Calculations on AlCdRh4Sc2 (P4/mmm) with HSE06 yield a calculated VBM–CBM gap of 0.0 eV.